{"compound": "ordered Mg0.5Zn0.5Se", "space_group": "P-4m2", "system": "Ru interstitial defect (Ru_i), ordered alloy, at the chemical-potential limit that minimizes the defect formation energy, μ_Ru = 0 eV referenced to the element", "method": "r²SCAN+rVV10 with HSE06 band edges", "remark": "a lower state may be missing; the defect may not keep this charge in a larger cell; not checked against measurements", "charge-state -2 formation energy (E_F at the VB maximum) [eV]": 9.68}
{"compound": "GaAl3P4", "space_group": "P-43m", "system": "Si on Al's site, an ordered alloy, in the growth that favours it most, with chemical potentials relative to the elements of -0.25 eV for Si and -1.38 eV for Al", "method": "r²SCAN with HSE06 band edges", "remark": "not checked against measurements", "charge-state +1 formation energy (E_F at the VB maximum) [eV]": -1.22, "charge-state -1 formation energy (E_F at the VB maximum) [eV]": 3.92, "formation energy (E_F = E_g/2) [eV]": -0.07}
{"compound": "2H-MoSe2", "system": "vanadium substitutional on Mo, dopant-favourable growth limit, (Δμ_V, Δμ_Mo) = (-2.57, -2.25) eV with respect to the elements", "method": "r²SCAN+rVV10 with HSE06 band edges", "remark": "not checked against measurements", "charge-state -1 formation energy (E_F at the VB maximum) [eV]": 0.67, "formation energy (E_F = E_g/2) [eV]": -0.03}
{"compound": "cubic Sc2O3", "space_group": "Ia-3", "system": "Mo interstitial defect (Mo_i), under the most favourable growth conditions for the dopant, Δμ_Mo = 0 eV relative to the elemental phase", "method": "r²SCAN with HSE06 band edges", "remark": "a lower state may be missing; not checked against measurements", "charge-state +2 formation energy (E_F at the VB maximum) [eV]": -1.89, "charge-state +1 formation energy (E_F at the VB maximum) [eV]": 0.99, "charge-state 0 formation energy (E_F at the VB maximum) [eV]": 5.10}
{"compound": "ordered Ga0.875Al0.125As", "space_group": "F-43m", "system": "Ta substitutional on Al (Ta_Al), atomically ordered alloy, growth limit most favourable to defect formation, tantalum and aluminum chemical potentials of -0.51 and -0.49 eV, respectively, measured from the elements", "method": "r²SCAN with HSE06 band edges", "remark": "not checked against measurements", "charge-state +2 formation energy (E_F at the VB maximum) [eV]": 1.80, "charge-state +1 formation energy (E_F at the VB maximum) [eV]": 2.03, "charge-state 0 formation energy (E_F at the VB maximum) [eV]": 2.63, "formation energy (E_F = E_g/2) [eV]": 2.63}
{"compound": "BiSbTe3", "space_group": "P2/m", "system": "Sr substitutional on Bi (Sr_Bi), atomically ordered alloy, growth limit most favourable to defect formation, strontium and bismuth chemical potentials of -4.04 and -0.67 eV, respectively, measured from the elements", "method": "r²SCAN+rVV10 with HSE06 band edges + a hydrogenic model with r²SCAN's band mass", "remark": "an unsure finite-size correction; not checked against measurements", "charge-state 0 formation energy (E_F at the VB maximum) [eV]": 0.72}
{"compound": "rhombohedral LaAlO3", "space_group": "R-3c", "system": "Si interstitial defect (Si_i), under the most favourable growth conditions for the dopant, Δμ_Si = 0 eV relative to the elemental phase", "method": "r²SCAN with HSE06 band edges", "remark": "a lower state may be missing; not checked against measurements", "charge-state +3 formation energy (E_F at the VB maximum) [eV]": -2.49, "charge-state +2 formation energy (E_F at the VB maximum) [eV]": 0.86, "charge-state +1 formation energy (E_F at the VB maximum) [eV]": 4.99, "charge-state 0 formation energy (E_F at the VB maximum) [eV]": 9.48}
{"compound": "MgZn3Se4", "space_group": "P-43m", "system": "interstitial Co, an ordered alloy, in the growth that favours it most, with chemical potentials relative to the elements of 0 eV for Co", "method": "r²SCAN with HSE06 band edges", "remark": "a lower state may be missing; not checked against measurements", "charge-state +2 formation energy (E_F at the VB maximum) [eV]": -0.35, "charge-state +1 formation energy (E_F at the VB maximum) [eV]": 0.35, "charge-state 0 formation energy (E_F at the VB maximum) [eV]": 2.88, "charge-state -1 formation energy (E_F at the VB maximum) [eV]": 5.96, "formation energy (E_F = E_g/2) [eV]": 1.67}
{"compound": "orthorhombic SrBi2Ta2O9", "space_group": "Cmc2_1", "system": "Pt substitutional on Ta (Pt_Ta), dopant-favourable growth limit, (Δμ_Pt, Δμ_Ta) = (-0.04, -8.86) eV with respect to the elements", "method": "r²SCAN with HSE06 band edges", "remark": "an unsure finite-size correction; not checked against measurements", "charge-state +5 formation energy (E_F at the VB maximum) [eV]": -1.93}